Calculated properties

r2SCAN with HSE06 band edges run on cubic aluminum arsenide, Mg at the Al position, growth conditions giving the lowest defect formation energy (remark: further charges may be stable) finished: formation energy (E_F = E_g/2) = 0.46 eV
r2SCAN with HSE06 band edges run on SrZr4(AsO4)6 [R-3], Sr vacancy, in the growth that favours it most finished: formation energy (E_F = E_g/2) = 0.19 eV